Within SOGGA11, PdNi3Au3In3 in P3m1 (-1.6% biaxial strain in the (0001) plane) is found to have an electronic DOS in a window of about ±0.2 eV centered on the Fermi energy of 0.558 states/eV per atom, an E$_{strain}$ of 6.075 meV per atom and an average in-plane normal stress (+ tensile, − compressive) of -3.288 GPa.